Calculations on the reaction O-H* + GaMe3 → O-GaMe2* + CH4 (GaMe3 = trimethylgallium) at a full inhibitor layer of (dimethylamino)trimethylsilane (bound by SiMe3(NMe2) + H* → SiC3H9* + C2H7N; 2.8 per nm²) on amorphous SiO2 with 4.1 OH per nm² (1.45 nm² cell, gas at 10 Pa) with transition-state theory on rev-vdW-DF2//r2SCAN+rVV10 (remark: not checked against measurements; one patch of a glass that a learned potential made; the slab has a lower form; with estimated vibrations) yield a log10 of the net turnover frequency in s⁻¹ at 150 °C, neglecting competing reactions of -17.5, a log10 of the net turnover frequency in s⁻¹ at 250 °C, neglecting competing reactions of -14.8 and a log10 of the net turnover frequency in s⁻¹ at 350 °C, neglecting competing reactions of -12.9.
Calculations on the reaction HfCpCl3 → C5H4Cl3Hf* + H* (by C-H scission; HfCpCl3 = trichloro(cyclopentadienyl)hafnium) at a full inhibitor layer of butanethiol (bound by BuSH → C4H9S* + ½ H2; 6.1 per nm²), less one molecule per cell, on clean W(110) (10 Pa gas pressure, 1.48 nm² cell) with transition-state theory on r2SCAN+rVV10 (remark: not checked against measurements; assumes that the H is carried off; the inhibitors move aside, over an unknown barrier; the reference layer relaxed to a lower form; with estimated vibrations) yield a log10 of the net turnover frequency in s⁻¹ at 150 °C, neglecting competing reactions of -10.3, a log10 of the net turnover frequency in s⁻¹ at 250 °C, neglecting competing reactions of -8.7 and a log10 of the net turnover frequency in s⁻¹ at 350 °C, neglecting competing reactions of -7.5.
Calculations on the reaction [C7H6O]* + Ru(tmm)(CO)3 → [C7H6O]Ru(tmm)(CO)2* + CO (Ru(tmm)(CO)3 = tricarbonyl(trimethylenemethane)ruthenium) at a full inhibitor layer of benzaldehyde (bound by benzaldehyde → benzaldehyde*; 2.2 per nm²), less one molecule per cell, on clean TiN(100) (10 Pa gas pressure, 1.78 nm² cell) with transition-state theory on rev-vdW-DF2//r2SCAN+rVV10 (remark: not checked against measurements; from a constrained structure, not a true saddle; the separated products may be too high; with estimated vibrations) yield a log10 of the net turnover frequency in s⁻¹ at 150 °C, neglecting competing reactions of -11.1, a log10 of the net turnover frequency in s⁻¹ at 250 °C, neglecting competing reactions of -9.4 and a log10 of the net turnover frequency in s⁻¹ at 350 °C, neglecting competing reactions of -8.3.
Calculations on the reaction Co(CO)3(NO) → Co(CO)2(NO)* + CO* at a full inhibitor layer of butanethiol (bound by BuSH → C4H9S* + ½ H2; 6.1 per nm²) on clean Cu(111) (10 Pa gas pressure, 1.48 nm² cell) with transition-state theory on rev-vdW-DF2//r2SCAN+rVV10 (remark: not checked against measurements; from a constrained structure, not a true saddle; the final products' energy is unknown; the inhibitors move aside, over an unknown barrier; with estimated vibrations) yield a log10 of the net turnover frequency in s⁻¹ at 150 °C, neglecting competing reactions of -43.6, a log10 of the net turnover frequency in s⁻¹ at 250 °C, neglecting competing reactions of -35.3 and a log10 of the net turnover frequency in s⁻¹ at 350 °C, neglecting competing reactions of -29.6.
With transition-state theory on optB88-vdW//r2SCAN+rVV10, we obtain for the reaction [C5H4N]H* + Ru(EtCp)2 → [C5H4N]Ru(EtCp)* + EtCpH (Ru(EtCp)2 = bis(ethylcyclopentadienyl)ruthenium) at a full inhibitor layer of pyridine (bound by pyridine → C5H4N* + H*; 2.0 per nm²) on amorphous MoO3 with an OH density of 4.1 nm⁻², as a model of native Mo oxide (10 Pa gas pressure, 1.46 nm² cell) (remark: not checked against measurements; a structure isn't fully relaxed; from a constrained structure, not a true saddle; its electronic state is in doubt; one patch of a glass that a learned potential made; the separated products may be too high; with estimated vibrations) a log10 of the net turnover frequency in s⁻¹ at 150 °C, neglecting competing reactions of -22.7, a log10 of the net turnover frequency in s⁻¹ at 250 °C, neglecting competing reactions of -17.9 and a log10 of the net turnover frequency in s⁻¹ at 350 °C, neglecting competing reactions of -15.0.
Calculations on the reaction MoO2Cl2 → MoOCl2* + O* at a full inhibitor layer of octylphosphonic acid (bound by OctPO3H2 → PC8H18O3* + ½ H2; 5.9 per nm²) on clean Mo(110) (10 Pa gas pressure, 1.54 nm² cell) with transition-state theory on optB88-vdW//r2SCAN+rVV10 (remark: not checked against measurements; a structure isn't fully relaxed; from a constrained structure, not a true saddle; the final products' energy is unknown; the inhibitors move aside, over an unknown barrier; with estimated vibrations) yield a log10 of the net turnover frequency in s⁻¹ at 250 °C, neglecting competing reactions of -39.8, a log10 of the net turnover frequency in s⁻¹ at 400 °C, neglecting competing reactions of -31.2 and a log10 of the net turnover frequency in s⁻¹ at 550 °C, neglecting competing reactions of -25.7.
With transition-state theory on optB88-vdW//r2SCAN+rVV10, we obtain for the reaction TiI4 → TiI3* + I* at a full inhibitor layer of butanethiol (bound by BuSH → C4H9S* + ½ H2; 5.7 per nm²) on bare Ru(0001) (1.57 nm² cell, gas at 10 Pa) (remark: not checked against measurements; from a constrained structure, not a true saddle; its electronic state is in doubt; the final products' energy is unknown; the inhibitors move aside, over an unknown barrier; the top may be a constrained point on the way into the layer; with estimated vibrations) a log10 of the net turnover frequency in s⁻¹ at 250 °C, neglecting competing reactions of -35.8, a log10 of the net turnover frequency in s⁻¹ at 400 °C, neglecting competing reactions of -28.1 and a log10 of the net turnover frequency in s⁻¹ at 550 °C, neglecting competing reactions of -23.1.
With transition-state theory on HSE06-D3(BJ)//r2SCAN+rVV10, we obtain for the reaction O-[C3H9Si]* + ZnEt2 → O-ZnEt* + [C3H9Si]Et (ZnEt2 = diethylzinc) at a full inhibitor layer of (dimethylamino)trimethylsilane (bound by SiMe3(NMe2) + H* → SiC3H9* + C2H7N; 2.5 per nm²), less one molecule per cell, on amorphous HfO2 with 6.7 OH per nm² (1.19 nm² cell, gas at 10 Pa) (remark: not checked against measurements; one patch of a glass that a learned potential made; with estimated vibrations) a log10 of the net turnover frequency in s⁻¹ at 150 °C, neglecting competing reactions of -13.8, a log10 of the net turnover frequency in s⁻¹ at 250 °C, neglecting competing reactions of -11.2 and a log10 of the net turnover frequency in s⁻¹ at 350 °C, neglecting competing reactions of -9.5.
With transition-state theory on optB88-vdW//r2SCAN+rVV10, we obtain for the reaction N-H* + HfCp(NMe2)3 → N-Hf(C5H5)(NMe2)2* + HNMe2 (HfCp(NMe2)3 = (cyclopentadienyl)tris(dimethylamido)hafnium) on β-Si3N4(0001) surface terminated with 6.0 Si-H and 6.0 NH groups per nm² (10 Pa gas pressure, 1.50 nm² cell) (remark: r2SCAN+rVV10 missed its lab check on sticking probabilities) a log10 of the net turnover frequency in s⁻¹ at 150 °C, neglecting competing reactions of -15.0, a log10 of the net turnover frequency in s⁻¹ at 250 °C, neglecting competing reactions of -13.2, a log10 of the net turnover frequency in s⁻¹ at 350 °C, neglecting competing reactions of -11.9 and a log10 of the net turnover frequency in s⁻¹ at 450 °C, neglecting competing reactions of -11.0.
Calculations on the reaction MoCl5 → MoCl4* + Cl* at a full inhibitor layer of 1,2-ethanedithiol (bound by ethanedithiol + OH* → C2H5S2* + H2O; 2.7 per nm²) on OH-terminated amorphous Al2O3 (7.2 OH nm⁻²) (10 Pa gas pressure, 1.11 nm² cell) with transition-state theory on r2SCAN+rVV10 (remark: not checked against measurements; from a constrained structure, not a true saddle; one patch of a glass that a learned potential made; the product can fall back, so it assumes a further step that takes 1 s; the slab has a lower form; with estimated vibrations) yield a log10 of the net turnover frequency in s⁻¹ at 250 °C, neglecting competing reactions of -11.7, a log10 of the net turnover frequency in s⁻¹ at 400 °C, neglecting competing reactions of -12.2 and a log10 of the net turnover frequency in s⁻¹ at 550 °C, neglecting competing reactions of -12.4.